DFT results

compound, system, method, remark, result
an N dangling bond (backed by two Si) near the interface of Si2N2O on Si(001), "4.7 Å into the amorphous Si2N2O from interface 2, total charge 0, reaction: N• + H2 → N-H + H", r2SCAN+rVV10, "one path at one site in one model; the released atom ends up bonded, not free; not checked against measurements", reverse barrier 1.02 eV
H-terminated Si(001)-(2×1) except at the reaction site, "reaction GeCl4(g) → GeCl3* + Cl* (dissociative adsorption) at neighbouring atoms of two dimers in one row (bare Ge and bare Ge), 2.36 nm² cell", RPBE//r2SCAN+rVV10, r2SCAN+rVV10 missed its lab check on barriers; a lower path may exist, reverse barrier (largest rise from a minimum to a saddle) 2.36 eV
bare amorphous Al2O3, "etch step COF2(g) → COF (on 1 Al and 1 O) + F (on 1 Al), with the surface's O-Al parted (COF2 breaking its C-F bond), 1.11 nm² cell", RPBE//r2SCAN+rVV10, not checked against measurements; one patch of a glass that a learned potential made; the path starts from an adduct; the saddle covers only a later part of the step; the saddle covers only part of the step, reverse barrier 0.21 eV
β-Ga₂O₃(010) hydroxylated to 5.8 terminal OH and 5.8 bridging OH per nm², "etch step *Ga + *OH + HF(g) + HF(g) → *Ga-F + HF(g) + H2O(g) (HF turning OH into H2O, with a second HF as the proton's relay), 1.37 nm² cell", RPBE//r2SCAN+rVV10, not checked against measurements; a higher saddle may lie on the way; the saddle covers only a later part of the step; the saddle covers only part of the step, reverse barrier (from the adsorbed products) 0.33 eV
As-dimer-terminated GaAs(100)-(2×2) with one H per dimer, "etch step *Ga + *AsH + HF(g) + NH3(g) → *Ga-F + *AsH-H + NH3(g) (HF splitting its H-F bond over Ga and AsH, with NH3 as the proton's relay), 1.28 nm² cell", rev-vdW-DF2//r2SCAN+rVV10, not checked against measurements; a higher saddle may lie on the way; a lower path may exist; the saddle covers only a later part of the step; the saddle covers only part of the step, reverse barrier (from the adsorbed products) 0.42 eV
H-terminated Si(110) (one H per surface Si atom), "etch step (*Si)(*SiH)2SiH + H2O(g) + H2O(g) → (*SiH)2SiH(OH) + *SiH + H2O(g) (H2O breaking the Si-Si back bond, with a second H2O as the proton's relay), 1.25 nm² cell", RPBE//r2SCAN+rVV10, r2SCAN+rVV10 missed its lab check on barriers; a higher saddle may lie on the way; a lower path may exist; the saddle covers only a later part of the step; the saddle covers only part of the step, reverse barrier (from the adsorbed products) 2.00 eV
a Si dangling bond (backed by two Si and one O) near the interface of HfSiO4 on Si(001), "0.7 Å into the Si from interface 1, the upper (001) face of Si against HfSiO4, total charge 0, reaction: Si-H + HCl → Si-Cl + H2", r2SCAN+rVV10, one path at one site in one model; the products have a lower arrangement; not checked against measurements, reverse barrier 1.50 eV; reaction energy (final less initial state) -0.79 eV
O-terminated TiN(111) (O in all next-layer N positions) with H on one O in three, "reaction O-H* + SiMe3(NMe2) → O-SiMe3* + HNMe2 (first ligand exchange), 0.93 nm² cell", r2SCAN+rVV10, this method missed its lab check on barriers; a higher saddle may lie on the way; the saddle covers only a later part of the step; the saddle covers only part of the step, reverse barrier (from the adsorbed products) 1.54 eV
amorphous HfO₂ with 6.7 F/nm², "etch step *HfF4 + HF(g) → *HfF4-F + H (on 1 O), where F is shared with Hf (HF splitting its H-F bond), at a site where one Hf atom starts bonded to O at 1.96, O at 2.03, O at 2.03, F at 2.16, F at 2.18, F at 2.25, F at 2.43 Å, 1.19 nm² cell", rev-vdW-DF2//r2SCAN+rVV10, "not checked against measurements; a barrierless path may exist; a higher saddle may lie on the way; one patch of a glass that a learned potential made; one site of one small amorphous model; other bonds change too; the product isn't quite the equation's; the saddle covers only a later part of the step; the saddle covers only part of the step; the surface is metastable, as it has a lower form", reverse barrier 0.09 eV
an O vacancy near the interface of Al2O3 on In0.5Ga0.5As(110), "0.3 Å into the amorphous Al2O3 from interface 1, the upper (110) face of In0.5Ga0.5As against Al2O3, total charge +1, reaction: H in the O vacancy → the vacancy + H on a nearby anion", DFT (r2SCAN), "one path at one site in one model; may include a change elsewhere in the stack; the climb out of an intermediate well exceeds this barrier; more than one step, with one saddle converged; the products have a lower arrangement; not checked against measurements", reverse barrier 0.05 eV
an O vacancy near the interface of SiO2 on Si0.5Ge0.5(001) strained to Si, "5.7 Å into the amorphous SiO2 from interface 1, total charge 0, reaction: Si-Si + H2 → Si-H + H-Si", HISS, one path at one site in one model; not checked against measurements, reverse barrier 4.00 eV
hydroxylated (101) surface of α-cristobalite SiO₂ with 4.9 single silanol groups nm⁻², "etch step (*NH)2(*O)SiF + HF(g) + NH3(g) → (*NH)(*O)SiF2···*NH2 + NH3(g) (HF adding across the Si-N back bond, with NH3 as the proton's relay; NH in place of two of the site's O neighbours), 1.63 nm² cell", ωB97M-V//r2SCAN+rVV10, r2SCAN+rVV10 missed its lab check on barriers; a higher saddle may lie on the way; the saddle covers only a later part of the step; the saddle covers only part of the step, reverse barrier (from the adsorbed products) 0.21 eV
a Si dangling bond (backed by three Si) near the interface of SiO2 on Si(001) (model 3), "0.8 Å into the Si from interface 2, total charge 0, reaction: Si• + H2O → Si-OH + H", HISS, "one path at one site in one model; the bonds that change differ from those named; the released atom ends up bonded, not free; the products have a lower arrangement; not checked against measurements", reverse barrier 1.07 eV
H-terminated Ge(110) (one H per surface Ge atom), "etch step (*Ge)(*GeH)2Ge• + SF4(g) → (*Ge)(*GeH)2GeF + SF3(g) (the dangling bond taking F from SF4), 1.36 nm² cell", HSE06-D3(BJ)//r2SCAN+rVV10 with a ωB97M-V cluster correction, r2SCAN+rVV10 missed its lab check on barriers; its electronic state is in doubt; semilocal DFT tends to lower or remove radicals' barriers, reverse barrier (from the adsorbed products) 1.37 eV
regular Hf–O bond near the a-HfO₂/monolayer MoS₂ interface, "2.1 Å into the amorphous HfO2 from interface 1, total charge 0, reaction: Hf-O + HF → Hf-F + H-O", r2SCAN+rVV10, one path at one site in one model; a doubtful saddle; no saddle lies above both ends; not checked against measurements, reverse barrier 1.31 eV
clean InN(0001)-(2×2) with In adatoms, "reaction NH3(g) → NH2* + H* (dissociative adsorption; NH2 goes to the In rest atom and H to the In adatom) at an adatom and the nearest rest atom (bare In and bare In), 1.30 nm² cell", HSE06-D3(BJ)//r2SCAN+rVV10, r2SCAN+rVV10 missed its lab check on barriers; its electronic state is in doubt; the path was followed in a higher electronic state, reverse barrier 1.65 eV
"amorphous Si₂N₂O terminated with 1.7 NH₂, 3.4 OH and 3.4 NH groups per nm²", "etch step (*NH)(*O)SiF2 + HF(g) + H2O(g) → (*NH)SiF3 + *OH + H2O(g) (HF breaking the Si-O back bond, with H2O as the proton's relay; once the site has reacted with 1 HF), at the Si that starts bonded to F at 1.58, F at 1.60, O at 1.62 and N at 1.68 Å, whose 1.62 Å bond breaks, 1.18 nm² cell", r2SCAN+rVV10, "this method missed its lab check on barriers; a higher saddle may lie on the way; a lower path may exist; its edge-sharing tetrahedra may be unusually reactive; one patch of a glass that a learned potential made; one site of one small amorphous model; the saddle covers only a later part of the step; the saddle covers only part of the step; the surface is metastable, as it has a lower form", reverse barrier (from the adsorbed products) 2.23 eV
Si dangling orbital (•Si≡Ge2Si) in the near-interface region of HfO₂/SiO₂ on (001)-oriented Si₀.₇₅Ge₀.₂₅ strained to the Si lattice, "0.6 Å into the Si0.75Ge0.25 from interface 4, the lower (001) face of Si0.75Ge0.25 against SiO2, total charge -1, reaction: Si-H → bare Si + H in a nearby bond", hybrid DFT (HSE06), one path at one site in one model; the bonds that change differ from those named; this method missed its lab check, reverse barrier 0.49 eV
Ga dangling bond (two As and one O neighbours) near the interface of Al₂O₃ on Ga-terminated GaAs(001), "0.8 Å into the GaAs from interface 1, the upper cation-terminated (001) face of GaAs against Al2O3, total charge 0, reaction: among the atoms of Ga-H + H′2, a step that breaks Al-H and H-H and forms Ga-H and H-H", DFT (r2SCAN), one path at one site in one model; a more direct path may be much lower; a doubtful saddle; no saddle lies above both ends; not checked against measurements, reverse barrier 1.02 eV
"OH/H₂O-terminated GaN(0001) (3:1 ratio, one ligand on every top Ga)", "etch step *Ga + *OH + HF(g) + NH3(g) → *Ga-F + H2O(g) + NH3(g) (HF turning OH into H2O, with NH3 as the proton's relay), 1.05 nm² cell", RPBE//r2SCAN+rVV10, "not checked against measurements; a barrierless path may exist; a higher saddle may lie on the way; the polar slab has an unscreened field; the saddle covers only a later part of the step; the saddle covers only part of the step; the saddle may be that of another motion; the surface is metastable, as it has a lower form", reverse barrier (from an intermediate) 0.24 eV
•Si≡Si3 defect near the HfO₂/Si(001) interface, "0.6 Å into the Si from interface 1, the upper (001) face of Si against HfO2, total charge 0, reaction: Si-F + H2O → Si-OH + HF", DFT (r2SCAN), one path at one site in one model; the bonds that change differ from those named; an end point may not be fully relaxed; the path dips below its end; not checked against measurements, reverse barrier 0.44 eV; reaction energy (final less initial state) 0.48 eV
GaF3(01-12) at its fivefold site, "ligand transfer F* + SiCl4 → Cl* + SiFCl3, which hands Cl to a top Ga atom (originally bonded to 5 F; already with 1 Cl in place of as many F), 2.01 nm² cell", RPBE//r2SCAN+rVV10, r2SCAN+rVV10 missed its lab check on barriers; a higher saddle may lie on the way; other bonds change too; the saddle covers only a later part of the step; the saddle covers only part of the step, reverse barrier (from the adsorbed products) 0.60 eV
In-centred dangling bond with As₂O₂ back-bonding near the In-terminated InAs(001)/Al₂O₃ interface, "1.0 Å into the InAs from interface 1, the upper cation-terminated (001) face of InAs against Al2O3, total charge 0, reaction: In• + HF → In-F + H", RPBE, "one path at one site in one model; the released atom ends up bonded, not free; an end point may not be fully relaxed; may include a change elsewhere in the stack; a carrier stays in the bands, so the reacting atoms have another charge; not checked against measurements", reverse barrier 0.30 eV
O vacancy near the interface of SiO₂ on a Si₀.₇₅Ge₀.₂₅(001) layer strained to the Si lattice, "5.7 Å into the amorphous SiO2 from interface 1, total charge 0, reaction: Si-Si + NH3 → Si-NH2 + H-Si", hybrid DFT (HSE06), one path at one site in one model; an end point may not be fully relaxed; may include a change elsewhere in the stack; not checked against measurements, reverse barrier 2.21 eV